According to r²SCAN, AlCuRu [P4/nmm] has a D_calc of 8.286 g/cm^3, an average nearest-neighbor distance ⟨dNN⟩ of 2.518 Å, a unit-cell parameter a of 2.945 Å, a lattice parameter c of 8.852 Å and a mean distance d_avg of the 14 nearest atoms from the Ru site of 2.775 Å.
According to r²SCAN, Rb2CrF4 [I4/mmm] has a D_calc of 4.022 g/cm^3, an average nearest-neighbor distance ⟨dNN⟩ of 2.264 Å, a unit-cell parameter a of 4.291 Å, a lattice parameter c of 13.41 Å and a mean first-shell distance ⟨R⟩ for the F site of 2.094 Å.
At the r²SCAN level, Pd2Tl3 [P-3m1] shows a D_calc of 12.34 g/cm^3, an average nearest-neighbor distance ⟨dNN⟩ of 2.820 Å, a unit-cell parameter a of 4.766 Å, a lattice parameter c of 5.651 Å and a mean first-shell distance ⟨R⟩ for the Tl site of 3.078 Å.
At the r²SCAN level, Cl₄La₄SSe₃ [Pm] shows a D_calc of 5.328 g/cm^3, an average nearest-neighbor distance ⟨dNN⟩ of 2.963 Å, a unit-cell parameter a of 7.600 Å, a b-axis lattice constant of 4.348 Å, a lattice parameter c of 9.114 Å and a lattice parameter β (conventional cell) of 90.22 °.
At the r²SCAN level, Hf₃NTa [Pm3̄m] shows a D_calc of 13.86 g/cm^3, an average nearest-neighbor distance ⟨dNN⟩ of 2.404 Å, a unit-cell parameter a of 4.440 Å and a mean distance d_avg of the 2 nearest atoms from the Hf site of 2.220 Å.
At the r²SCAN level, Zn3Se2S [Cmc21] shows a D_calc of 4.940 g/cm^3, an average nearest-neighbor distance ⟨dNN⟩ of 2.375 Å, a unit-cell parameter a of 11.81 Å, a b-axis lattice constant of 6.812 Å, a lattice parameter c of 6.455 Å and a mean S–neighbor distance (4 nearest neighbors) of 2.339 Å.
According to r²SCAN, C₄Cr₄N₂NbTa [Imm2] has a D_calc of 8.414 g/cm^3, an average nearest-neighbor distance ⟨dNN⟩ of 2.082 Å, a unit-cell parameter a of 5.396 Å, a b-axis lattice constant of 8.395 Å, a lattice parameter c of 4.860 Å and a mean Nb–neighbor distance (6 nearest neighbors) of 2.183 Å.
At the r²SCAN level, Cs₂F₄OSTe [Cm] shows a D_calc of 4.207 g/cm^3, an average nearest-neighbor distance ⟨dNN⟩ of 2.212 Å, a unit-cell parameter a of 11.62 Å, a b-axis lattice constant of 6.571 Å, a lattice parameter c of 5.355 Å and a lattice parameter β (conventional cell) of 91.73 °.
At the GGA-PBEsol level, Ba2C [P4/nmm] shows a D_calc of 3.530 g/cm^3, a unit-cell parameter a of 5.134 Å, a lattice parameter c of 10.23 Å and a mean distance d_avg of the 5 nearest atoms from the C site of 2.727 Å.
According to r²SCAN, IrTiW₂ [P4₂/mmc] has a D_calc of 16.32 g/cm^3, an average nearest-neighbor distance ⟨dNN⟩ of 2.549 Å, a unit-cell parameter a of 5.022 Å, a lattice parameter c of 4.904 Å and a mean distance d_avg of the 14 nearest atoms from the W site of 2.895 Å.
According to r²SCAN, Na2KPO4 [I-42m] has a D_calc of 2.702 g/cm^3, an average nearest-neighbor distance ⟨dNN⟩ of 1.890 Å, a unit-cell parameter a of 5.585 Å, a lattice parameter c of 7.095 Å and a mean distance d_avg of the 4 nearest atoms from the K site of 2.814 Å.
At the GGA-PBEsol level, K₂Li₂SSe [P4mm] shows a D_calc of 2.507 g/cm^3, an average nearest-neighbor distance ⟨dNN⟩ of 2.778 Å, a unit-cell parameter a of 4.366 Å, a lattice parameter c of 7.059 Å and a mean distance d_avg of the 9 nearest atoms from the K site of 3.258 Å.
At the GGA-PBEsol level, Ru₃Si₂Zr [P6/mmm] shows a D_calc of 8.287 g/cm^3, an average nearest-neighbor distance ⟨dNN⟩ of 2.502 Å, a unit-cell parameter a of 5.368 Å, a lattice parameter c of 3.619 Å and a mean distance d_avg of the 8 nearest atoms from the Ru site of 2.533 Å.
According to r²SCAN, BaRb₂Sb₂Sr [P4̄m2] has a D_calc of 3.724 g/cm^3, an average nearest-neighbor distance ⟨dNN⟩ of 3.580 Å, a unit-cell parameter a of 5.864 Å, a lattice parameter c of 8.290 Å and a mean distance d_avg of the 4 nearest atoms from the Rb site of 3.591 Å.
According to r²SCAN, C₄CrSiTi₂ [P3m1] has a D_calc of 3.916 g/cm^3, an average nearest-neighbor distance ⟨dNN⟩ of 1.942 Å, a unit-cell parameter a of 3.243 Å, a lattice parameter c of 10.42 Å and a mean distance d_avg of the 4 nearest atoms from the Cr site of 1.957 Å.
At the r²SCAN level, Ag₄F₅Li [I4/m] shows a D_calc of 6.993 g/cm^3, an average nearest-neighbor distance ⟨dNN⟩ of 2.169 Å, a unit-cell parameter a of 7.423 Å, a lattice parameter c of 4.597 Å and a mean distance d_avg of the 6 nearest atoms from the Ag site of 2.482 Å.